Calculated properties

amorphous Ga-Zn oxide (Ga:Zn = 2:1), Ga atom (with a share of the trapped electrons; neighbours O at 1.89, 1.95 and 1.98 Å; nearest metal Ga at 2.64 Å; 1.38 Å from the defect) at an O vacancy (charge 0; the missing O was bonded to 3 Ga; nearest metals Ga at 1.4 Å, Ga at 1.5 Å, Ga at 2.8 Å, Ga at 3.4 Å and Ga at 3.6 Å) by LAK on r2SCAN geometries (remark: such values missed their lab check; a learned potential made the glass; includes a lasting rearrangement of the glass) -> ⁷¹Ga quadrupolar coupling constant C_Q -23.7 MHz, quadrupolar asymmetry 0.68
amorphous Ga2O3, Ga atom (bonded to 5 O; to 4 O without the defect; 2.80 Å from the defect) at interstitial H (charge -1; as a hydroxyl; nearest metals Ga at 2.3 Å, Ga at 2.5 Å, Ga at 2.7 Å, Ga at 2.8 Å and Ga at 3.0 Å) by r²SCAN (remark: such values missed their lab check; a learned potential made the glass; metals trap two of the electrons; includes a lasting rearrangement of the glass) -> ⁷¹Ga quadrupolar coupling constant C_Q -21.6 MHz, quadrupolar asymmetry 0.31
amorphous Ga-Zn oxide (Ga:Zn = 5:1), Ga atom (bonded to 4 O at 1.82 to 1.92 Å) (the highest in coupling of 3 such), defect-free, quenched sample 6 by HSE06 on r2SCAN geometries (remark: such values missed their lab check; a learned potential made the glass) -> ⁷¹Ga quadrupolar coupling constant C_Q 15.4 MHz
a-In-Ga-O (cation ratio In:Ga = 1:5), Ga atom (bonded to 4 O at 1.82 to 1.87 Å) (the 2nd highest in coupling of 3 such), defect-free, melt-quenched sample 4 by r²SCAN (remark: such values missed their lab check; a learned potential made the glass) -> ⁷¹Ga quadrupolar coupling constant C_Q 16.3 MHz, quadrupolar asymmetry 0.71